DFT results

1. Co-Ni-Cu compound Co3NiCu3 in Imm2, (010) facet, 7.0 Å thick: r²SCAN work function φ 4.48 eV
2. Co-Ni-Cu compound CoNi2Cu in P4/mmm, (110) facet, 5.2 Å thick: r²SCAN work function φ 4.76 eV
3. zirconium nickel phosphide Zr2NiP2 in P63/mmc, (11-20) facet, 7.5 Å thick: HSE06 work function φ 3.79 eV
4. TaFeB in P-62m, (10-10) surface, 20.5 Å film: vdW-DF2 work function φ 4.35 eV